[ωB97X-D3(BJ)] transition state for gas-phase abstraction from ReCl₅ by atomic hydrogen to give ReCl₄ and HCl, quartet path: interatomic distance R(Re-Cl) of the cleaving bond = 2.34 Å, Mayer bond order of the scissile rhenium–chlorine bond = 0.91, H-Cl distance (forming bond) = 1.93 Å, Mayer bond index for the forming H-Cl bond = 0.17
[PBE0-D3(BJ)] gaseous ReCl(CO)5: d(Re-Cl), centre to ligand = 2.458 Å, min. d(Re-C) (central atom–ligand) = 1.928 Å, r_max(Re–C), central atom to ligand = 2.003 Å, partial charge on the central Re from IAO population analysis = 0.47 e, Bader charge of the central Re atom = 1.41 e